Calculated properties

A (112̄0)-oriented surface of KRhTe₂ [R3m] (4.1 Å film) was studied in HSE06 (remark: doubtful: it includes the strain energy of another functional's geometry), where its γ_surf equals 0.53 J m-2.